DFT results

Q: What does r2SCAN+rVV10 give for the reaction C2H5* → H* + C2H4(g) (β-hydride elimination; the group's β H atom goes to the Si atom that bore the alkyl) at the two atoms of one dimer (Si-C2H5 and Si-H) on otherwise H-passivated Si(001)-2×1 surface (in-plane supercell area 2.36 nm²) (remark: not checked against measurements)?
A: The activation barrier is 3.53 eV and the reverse barrier height with respect to the products in their adsorbed state is 2.00 eV.

Task: estimate the r2SCAN+rVV10 result for the reaction N-H* + Ru(C6H6)(chd) → N-Ru(chd)(C6H6·H)* (Ru(C6H6)(chd) = (benzene)(1,3-cyclohexadiene)ruthenium) on a-Si3N4 with 4.3 NH2/nm² and 4.3 NH/nm² (in-plane cell area 1.16 nm²) (remark: this method missed its lab check on barriers; a lower path may exist; its edge-sharing tetrahedra may be unusually reactive; one patch of a glass that a learned potential made; the slab has a lower form).
Answer: activation barrier relative to the adsorbed state 1.92 eV and apparent activation energy relative to the separated reactants 1.01 eV

Q: What does r2SCAN+rVV10 give for the etch step (*Ge)3GeCl + H2O(g) + H2O(g) → (*Ge)3Ge(OH) + HCl(g) + H2O(g) (H2O replacing Cl, with a second H2O as the proton's relay) on Ge(111), with one Cl on each top Ge atom (1.25 nm² cell) (remark: this method missed its lab check on barriers; a lower path may exist)?
A: The E_a (from the adsorbed state) is 0.77 eV, the E_TS (relative to separated reactants) is 0.27 eV, the energy barrier for the back reaction from the adsorbed product complex is 0.45 eV and the overall activation barrier including desorption (largest uphill energy difference from any state to a later one) is 1.02 eV.

Task: estimate the r2SCAN on r2SCAN+rVV10 geometries result for the reaction Si-N + H2O → Si-OH + H-N of one molecule with one Si-N bond in amorphous phase of Si4O5N2 (for the bond with the lowest-lying transition state identified) (remark: barely checked against measurements; a learned potential made the glass; probably about 0.2 eV too low, to judge by coupled cluster on molecules; the attacked bond doesn't fully break).
Answer: ΔE‡ relative to the molecule's lowest minimum beside the bond 0.60 eV

Task: estimate the rev-vdW-DF2//r2SCAN+rVV10 result for the reaction H* + H* → H2(g) (recombinative desorption) at neighbouring atoms of two dimers in one row (Ge-H and Ge-H) on otherwise bare Ge(001)-2×1 with one B atom paired with the first atom in its dimer (in-plane supercell area 2.56 nm²) (remark: r2SCAN+rVV10 missed its lab check on barriers).
Answer: activation barrier 1.30 eV and reverse barrier height with respect to the products in their adsorbed state 0.67 eV

Q: What does optB88-vdW//r2SCAN+rVV10 give for the reaction PH3 → PH2* + H* (opening one of the surface's Si-O bonds) on dried a-SiO2 with strained, exposed Si sites and 1.4 free OH/nm² (in-plane cell area 1.45 nm²) (remark: r2SCAN+rVV10 missed its lab check on barriers; one patch of a glass that a learned potential made; the slab has a lower form)?
A: The activation barrier relative to the adsorbed state is 1.03 eV and the apparent activation energy relative to the separated reactants is 0.35 eV.

Q: What does rev-vdW-DF2//r2SCAN+rVV10 give for the ligand transfer F* + Hhfac → hfac* + HF, which hands hfac to a top Hf atom (originally bonded to 6 F) on amorphous HfOF2 (1.39 nm² cell) (remark: r2SCAN+rVV10 missed its lab check on barriers; a higher saddle may lie on the way; one site of one small amorphous model; the barrier may be largely the molecule's release from another site)?
A: The E_a from the adsorbed state is 1.34 eV, the E_TS relative to the separated reactants is -0.08 eV, the energy barrier of the back reaction from the adsorbed products is 0.24 eV and the maximum energy climb along the path through desorption, from any state to a later one is 1.52 eV.

Q: What does RPBE//r2SCAN+rVV10 give for the reaction FC6H4NH2 → C6H5FN* + H* (by N-H scission) on clean Ru(0001) (in-plane cell area 1.01 nm²) (remark: r2SCAN+rVV10 missed its lab check on barriers)?
A: The activation barrier relative to the adsorbed state is 0.95 eV and the apparent activation energy relative to the separated reactants is 0.24 eV.

Q: What does r2SCAN+rVV10 give for the reaction H(g) + H* → H2(g) (abstraction by a radical) at a surface N atom on H-covered GaN(000-1) (H on three top atoms in four, 1.05 nm² cell) (remark: this method missed its lab check on barriers)?
A: The E_a from the adsorbed state is 0.29 eV, the TS energy vs. separated reactants is 0.20 eV, the reverse barrier height with respect to the products in their adsorbed state is 0.22 eV and the overall barrier height, largest energy difference between any state and a later, higher one, counting desorption is 0.29 eV.

Task: estimate the RPBE//r2SCAN+rVV10 result for the reaction Ge2H6(g) → Ge2H5* + H* (dissociative adsorption; Ge2H5 goes to the Ge atom and H to the Si atom) at the two atoms of one dimer (bare Si and bare Ge) on unpassivated, adsorbate-free Si(001) surface, 2×1 (in-plane supercell area 2.36 nm²) (remark: r2SCAN+rVV10 missed its lab check on barriers; a barrierless path may exist).
Answer: E_a from the adsorbed state 0.33 eV, TS energy vs. separated reactants 0.36 eV, reverse barrier 1.81 eV and overall reaction barrier, maximum energy rise from any state to a subsequent state 0.36 eV

Q: What does r2SCAN+rVV10 give for the etch step (*C)3SiH + H2O(g) → (*C)3Si(OH) + H2(g) (H2O replacing H) on 4H-SiC(0001) with a monolayer of H (one on each outermost Si atom) (A_cell = 0.98 nm²) (remark: this method missed its lab check on barriers; on the hexagonally stacked one of this polytype's two terraces)?
A: The E_a (from the adsorbed state) is 1.62 eV, the E_TS (relative to separated reactants) is 1.51 eV and the energy barrier for the back reaction from the adsorbed product complex is 2.52 eV.

Task: estimate the rev-vdW-DF2//r2SCAN+rVV10 result for the etch step *Hf + *OH + HF(g) + H2O(g) → *Hf-F + H2O(g) + H2O(g) (HF turning OH into H2O, with H2O as the proton's relay) on aminated monoclinic HfO2(001), with 3.8 bridging NH2 and 3.8 bridging OH per nm² (1.06 nm² cell) (remark: not checked against measurements; a barrierless path may exist; the surface is metastable, as it has a lower form).
Answer: E_a from the adsorbed state 0.08 eV and E_TS relative to the separated reactants -0.94 eV

Task: estimate the rev-vdW-DF2//r2SCAN+rVV10 result for the reaction C4H10O3P* + H2O → BuPO3H2 + OH* at a full inhibitor layer of butylphosphonic acid (bound by BuPO3H2 → PC4H10O3* + ½ H2; 5.4 per nm²) on clean W(110) (in-plane cell area 1.48 nm²) (remark: r2SCAN+rVV10 missed its lab check on layers' densities and losses).
Answer: activation barrier relative to the adsorbed state 1.09 eV, apparent activation energy relative to the separated reactants 0.94 eV and net reaction energy with reactants and products at infinite separation and the surface annealed 1.22 eV

Task: estimate the ωB97M-V//r2SCAN+rVV10 result for the reaction O-H* + O-InMe2* → (O)2InMe* + CH4 (later ligand exchange; following O-H* + InMe3 → O-InMe2* + CH4; the grafted In is bonded to one O and one OH of the surface) on hydroxylated bixbyite In2O3(111) with 3.4 bridging OH/nm² (in-plane supercell area 1.78 nm²) (remark: r2SCAN+rVV10 missed its lab check on barriers; a lower path may exist).
Answer: activation barrier 1.69 eV and reverse reaction barrier measured from an intermediate 1.13 eV

Task: estimate the rev-vdW-DF2//r2SCAN+rVV10 result for the etch step CHF3(g) → CHF2 (on 1 Pt) + F (on 1 Pt) (CHF3 breaking its C-F bond) on clean Pt(111) (1.07 nm² slab cell) (remark: not checked against measurements; its electronic state is in doubt).
Answer: E_a from the adsorbed state 2.12 eV, E_TS relative to the separated reactants 1.94 eV, reverse barrier 1.56 eV and overall activation energy, taken as the largest climb from any state to a later one 2.12 eV

Task: estimate the r2SCAN+rVV10 result for the reaction MoO2Cl2 → MoO2Cl* + Cl* at a full inhibitor layer of 1,3-dimethylimidazol-2-ylidene (bound by IMe → C5H7N2* + ½ H2; 2.6 per nm²), less one molecule per cell, on clean Mo(110) (in-plane cell area 1.54 nm²) (remark: not checked against measurements; a structure isn't fully relaxed; from a constrained structure, not a true saddle).
Answer: activation barrier relative to the adsorbed state 0.98 eV

Task: estimate the ωB97M-V//r2SCAN+rVV10 result for the reaction MoO2Cl* → MoO2* + Cl* (further dissociation; following MoO2Cl2 → MoO2Cl* + Cl*; the grafted Mo is bonded to two O of the surface) on bare anatase TiO2(101) (1.16 nm² cell) (remark: not checked against measurements).
Answer: activation barrier 0.99 eV and reverse barrier 0.95 eV

Task: estimate the HSE06-D3(BJ)//r2SCAN+rVV10 result for the etch step *OH + *OH → *O + H2O(g) (H2O forming from OH and a neighbouring OH; once the site has reacted with 2 HF) on adsorbate-free, SrO-terminated (001) slab of tetragonal SrTiO3 (1.21 nm² slab cell) (remark: not checked against measurements; the initial surface may have a lower form).
Answer: activation barrier 0.97 eV and E_a,rev (from an intermediate) 0.13 eV

Q: What does RPBE//r2SCAN+rVV10 give for the ligand transfer F* + Al(CH3)3 → CH3* + AlF(CH3)2, which hands CH3 to a top Hf atom (originally bonded to 6 F) on (100) surface of HfF4 (1.52 nm² slab cell) (remark: r2SCAN+rVV10 missed its lab check on barriers; a higher saddle may lie on the way)?
A: The E_a from the adsorbed state is 0.21 eV, the E_TS relative to the separated reactants is 0.05 eV, the energy barrier of the back reaction from the adsorbed products is 0.34 eV and the maximum energy climb along the path through desorption, from any state to a later one is 0.61 eV.

Q: What does r2SCAN+rVV10 give for the etch step *OH + *OH → *O + H2O(g) (H2O forming from OH and a neighbouring OH; once the site has reacted with 2 HF) on uncovered MgO (100) crystal face (A_cell = 1.41 nm²) (remark: not checked against measurements; a higher saddle may lie on the way; the initial surface may have a lower form; the saddle covers only a later part of the step)?
A: The energy barrier is 0.44 eV.

Task: estimate the optB88-vdW//r2SCAN+rVV10 result for the reaction BuPO3H2 → C4H10O3P* + H* (by C-H scission; BuPO3H2 = butylphosphonic acid) on clean Co(0001) (in-plane cell area 1.47 nm²) (remark: r2SCAN+rVV10 missed its lab check on barriers).
Answer: activation barrier relative to the adsorbed state 0.99 eV and apparent activation energy relative to the separated reactants -0.37 eV